## Pca2_1 Hf$_{0.5}$Zr$_{0.5}$O$_{2}$ (111) slab in vacuum (2 cation layers), polar axis c, Hf and Zr in alternate planes, with 4 H2O taken up on each face per 45 Å² cell
r²SCAN+rVV10 results
remark: not checked against measurements; includes the effect of the field from its faces' net charge
surface excess stress per side of the slab, parallel to the 7.14 Å cell axis (negative if compressive): -0.41 N/m
half the slab's total excess 2D stress perpendicular to the 7.14 Å lattice vector (tensile positive): 0.25 N/m
unsigned excess shear stress τ per film face along the cell's 7.14 Å side: 0.30 N/m

## rutile-structured TiO$_{2}$ with 4 fluorine substituted for oxygen and 1 missing titanium atom per 8 formula units, lowest arrangement found, stress-free, space group C2/m, the ideal rutile cell's axes a ≤ b, single domain at 0 K and fixed strain
DFT-LDA results
remark: the same calculation in r2SCAN+rVV10 missed its lab check; undoped rutile TiO2 comes out much too soft
mean static relative permittivity: 64.6
ε$_{s}$ along a: 71.9
static κ along the b axis: 71.9
c-axis static dielectric constant: 49.9

## decomposition of surface-bound AlH$_{2}$Cl to surface-bound AlHCl and hydrogen adatom on W(110)
rev-vdW-DF2 results
remark: this method missed its lab check
activation energy from the adsorbed reactant: 0.02 eV
E$_{TS}$ relative to the gas-phase reactant: -3.35 eV

## amorphous In-Ga-Zn oxide (In:Ga:Zn = 1:2:1), Ga atom (bonded to 4 O; to 5 O without the defect; 2.68 Å from the defect) at an O vacancy holding one H (charge +1; as H on metal; the missing O was bonded to 3 Ga; nearest metals Ga at 1.7 Å, Ga at 2.7 Å, Zn at 3.2 Å, Ga at 3.3 Å and Zn at 3.5 Å)
r2SCAN meta-GGA results
remark: not checked against measurements; a learned potential made the glass; without the cell's charged background, about 0.2 eV higher per unit of positive charge; with the core hole its sign may differ
initial-state contribution to the Ga 1s binding energy shift from the average over Ga atoms in the defect-free film: -0.39 eV
Ga 1s BE shift (initial state only, same atom, defective minus pristine): -0.09 eV